First-principles data

- Ba1 N3 Sn1 (Pm$\bar{3}$m): MACE-MPA-0 (machine-learned potential) shear modulus (Hill average) 23.76 GPa, Young's modulus (Hill average) 66.29 GPa, highest zone-centre vibration of the computed cell 576.4 cm⁻¹, Poisson's ratio (Hill average) 0.395, longitudinal speed of sound in a polycrystal 4.828 km/s, transverse speed of sound in a polycrystal 2.013 km/s
- C2 Hf1 V1 W1 (R3m): PET-OMAD-S (machine-learned potential) shear modulus (Hill average) 123.2 GPa, Young's modulus (Hill average) 314.4 GPa, elastic constant C11 422.4 GPa, elastic constant C12 114.8 GPa, elastic constant C13 153.7 GPa, elastic constant C33 421.0 GPa
- Lu3 S1 Sc5 (P$\bar{6}$2m): PET-OMat-S (machine-learned potential) shear modulus (Hill average) 28.80 GPa, Young's modulus (Hill average) 72.90 GPa, elastic constant C11 84.25 GPa, elastic constant C12 37.13 GPa, elastic constant C13 35.06 GPa, elastic constant C33 83.07 GPa
- Fe2 Mn1 Ni1 (P4/mmm): MACE-MPA-0 (machine-learned potential) shear modulus (Hill average) 93.52 GPa, Young's modulus (Hill average) 234.2 GPa, elastic constant C11 306.8 GPa, elastic constant C12 41.20 GPa, elastic constant C13 115.4 GPa, elastic constant C33 263.5 GPa
- Ga5N2P2As (I-4m2): MACE-MPA-0 (machine-learned potential) shear modulus (Hill average) 33.22 GPa, Young's modulus (Hill average) 87.12 GPa, elastic constant C11 124.9 GPa, elastic constant C12 42.70 GPa, elastic constant C13 61.49 GPa, elastic constant C33 111.0 GPa
- cubic perovskite lead metastannate (Pm$\bar{3}$m): MACE-MPA-0 (machine-learned potential) shear modulus (Hill average) 76.28 GPa, Young's modulus (Hill average) 195.3 GPa, elastic constant C11 258.2 GPa, elastic constant C12 93.35 GPa, elastic constant C44 72.43 GPa
- C4 Nb4 Ta3 V1 (P3m1): MACE-MPA-0 (machine-learned potential) shear modulus (Hill average) 107.8 GPa, Young's modulus (Hill average) 284.4 GPa, elastic constant C11 450.2 GPa, elastic constant C12 171.6 GPa, elastic constant C13 165.3 GPa, elastic constant C33 459.2 GPa
- Co1 O2 Zn1 (Cm): rigid-ion Morse (force field) shear modulus (Hill average) 36.21 GPa, Young's modulus (Hill average) 99.58 GPa